Calculated properties

wurtzite AlN(0001) capacitor with short-circuited Al(111) electrodes, 8 cation planes thick, fcc Al strained to fit the film, abrupt single-domain model, polarized from bottom to top, with one N vacancy in the layer of cation plane 2 from the bottom, one per 58 Å², neutral cell by RPBE on r²SCAN+rVV10 geometries (remark: not checked against measurements; an electrode reconstructed) => E_f(vacancy) (vs. N2 at 0 K, uncorrected) 4.44 eV
ferroelectric o-phase (Pca21) ZrO2 (111) layer between two grounded Ru (0001) contacts, 6 cation planes thick, hcp Ru strained to fit the film, abrupt single-domain model, polarization counted from cubic fluorite, polarized from bottom to top, with one O vacancy just under cation plane 3 from the bottom (by its place in the cubic fluorite), on a site that is threefold in the bulk, one per 46 Å², neutral cell by PBEsol on r²SCAN+rVV10 geometries (remark: not checked against measurements; includes a change in the film far from the defect) => E_f(vacancy) (vs. O2 at 0 K, uncorrected) 5.75 eV
a shorted capacitor of wurtzite AlN (0001) between CoAl(110) electrodes, 8 cation planes thick, CsCl-type CoAl strained to fit the film, abrupt single-domain model, polarized from bottom to top, with one N vacancy in the outermost layer at the bottom interface, one per 42 Å², neutral cell by RPBE on r²SCAN+rVV10 geometries (remark: not checked against measurements) => E_f(vacancy) (vs. N2 at 0 K, uncorrected) 2.28 eV
short-circuited Rh(111)/Hf0.5Zr0.5O2(111)/Rh(111) capacitor with the film in the ferroelectric Pca2_1 phase, 6 cation planes thick, ordered alloy, fcc Rh strained to fit the film, abrupt single-domain model, polarization counted from cubic fluorite, polarized from bottom to top, with one O vacancy just above cation plane 4 from the bottom (by its place in the cubic fluorite), on a site that is threefold in the bulk, one per 45 Å², neutral cell by RPBE on r²SCAN+rVV10 geometries (remark: not checked against measurements; includes a local reversal of the film's polarization; the defect may be spread over several sites; includes a change in the film far from the defect; includes a slide or shear of the stack; includes the electrode's rearranging) => E_f(vacancy) (vs. O2 at 0 K, uncorrected) 4.23 eV
a shorted capacitor of wurtzite AlN (0001) between RuAl(110) electrodes, 8 cation planes thick, CsCl-type RuAl strained to fit the film, abrupt single-domain model, polarized from bottom to top, with one N vacancy in the outermost layer at the bottom interface, one per 83 Å², neutral cell by PBEsol with a finer k-mesh on r²SCAN+rVV10 geometries (remark: not checked against measurements; the electrode is strained by up to 6.2%; an electrode reconstructed) => E_f(vacancy) (vs. N2 at 0 K, uncorrected) 2.13 eV
short-circuited Ir(111)/Hf0.5Zr0.5O2(111)/Ir(111) capacitor with the film in the ferroelectric Pca2_1 phase, 6 cation planes thick, ordered alloy, fcc Ir strained to fit the film, abrupt single-domain model, polarization counted from cubic fluorite, polarized from bottom to top, with one O vacancy just under cation plane 3 from the bottom (by its place in the cubic fluorite), on a site that is fourfold in the bulk, one per 45 Å², neutral cell by PBEsol on r²SCAN+rVV10 geometries (remark: not checked against measurements; includes a local reversal of the film's polarization; includes a change in the film far from the defect) => E_f(vacancy) (vs. O2 at 0 K, uncorrected) 5.55 eV